Computed values

- AgAlTe2 (space group #122): PET-MAD-S 1.6 (machine-learned potential) (remark: without LO-TO splitting) highest optical phonon frequency at Γ 307 cm-1
- ilmenite-type CaSnO3: PBEsol lowest zone-center optical phonon frequency (negative if imaginary) 151.8 cm-1, average lattice thermal conductivity at 300 K 11.06 W/mK, phonon thermal conductivity perpendicular to the c-axis at 300 K 12.28 W/mK, lattice contribution to the c-axis thermal conductivity at 300 K 8.633 W/mK, average κL at 300 K (isotopically pure) 11.22 W/mK; vs measured: CaSnO3 (Pnma): thermal conductivity = 0.0327 W/(cm K), or 3.27 W/(m K) (318.7 K, specimen density 5.08 g/cm3, 0.57% water absorption), thermal conductivity = 3.33 W/(m K) (ceramic, 338.6 K, sample density 5.08 g/cm3, water absorption 0.57%, longitudinal heat flow), thermal conductivity = 0.03 W/(cm K) (337.4 K, specimen density 5.08 g/cm3, 0.57% water absorption, second run)
- BaCaCu2Ag2 (space group #164): PBEsol K0 49 GPa
- Sc2InAlN4 (space group #12): r2SCAN lattice parameter a 10.31 Å, length of lattice vector b 3.160 Å, lattice parameter c 5.495 Å, crystal density 5.431 g/cm3, avg. NN distance rNN 2.164 Å, conventional unit-cell parameter β 100.6 degrees